{"compound": "oxidative attack of H2O2 on the Ge–Sn bond of the GeF3–SnH3 cluster model of GeSn in water", "system": "microsolvated by 3 additional H2O, c(etchant) = 1 mol/L, oxidation in multiple steps", "method": "ωB97M-V/SMD//B3LYP-D4", "remark": "this method missed its lab check", "electronic energy of the fourth transition state relative to the separated reactants (Ge-O forms and O-O breaks) [kJ/mol]": 50.2}